First-principles data

Within EAM (force field), Fe7 Ni1 (Im-3m) is found to have an atomic volume of 11.7 Å³/atom.